Compound & Symmetry & Theory & Remark & Harmonic average of the effective mass of holes over crystal directions [m₀] & Highest spin magnetic moment among all atomic sites [Bohr magnetons] \\
\hline
SrRuFeO$_{6}$ (strontium ruthenium iron oxide) & #149 & HLE17 & doubtful & 1.416 & 2.585 \\